DFT results

compound, system, theory, remark, result
gaseous Ru(CO)2(NCMe), name: (acetonitrile)dicarbonylruthenium, ωB97M-V//ωB97X-D3(BJ), not checked against measurements, adiabatic electron affinity EA_ad 1.29 eV
gaseous BMe2(AsH3), name: (arsine)dimethylboron, PBE0-D3(BJ)//ωB97X-D3(BJ), "not checked against measurements; the neutral has a lower form; this method's vertical and adiabatic electronic energies are in an impossible order, so at least one is poor", adiabatic electron affinity EA_ad (anion undergoes rearrangement) 3.26 eV
gaseous Sc(NMe2)(OH), name: (dimethylamido)(hydroxo)scandium, ωB97M-V//ωB97X-D3(BJ), not checked against measurements, adiabatic electron affinity EA_ad 0.65 eV
gaseous P(NH2)(OtBu)2, name: aminobis(tert-butoxy)phosphine, ωB97M-V//ωB97X-D3(BJ), not checked against measurements; the ion is at best metastable, AEA (anion consists of loosely bound fragments) -0.25 eV
gaseous CuCl, name: copper monochloride, r²SCAN-D4//ωB97X-D3(BJ), -, adiabatic electron affinity EA_ad 1.56 eV
gaseous BF(OH2), name: aquafluoroboron, r²SCAN-D4//ωB97X-D3(BJ), "not checked against measurements; the neutral has a lower form; this method's vertical and adiabatic electronic energies are in an impossible order, so at least one is poor", AEA (anion consists of loosely bound fragments) 2.75 eV
gaseous Mg(EtCp)(OH), name: (ethylcyclopentadienyl)(hydroxo)magnesium, r²SCAN-D4//ωB97X-D3(BJ), not checked against measurements; the ion is at best metastable, adiabatic electron affinity EA_ad 0.19 eV; E(neutral) − E(anion) at the anion's equilibrium geometry 0.78 eV
gaseous AsCl(OiPr), name: chloro(isopropoxo)arsenic, ωB97M-V//ωB97X-D3(BJ), not checked against measurements, adiabatic electron affinity EA_ad 1.36 eV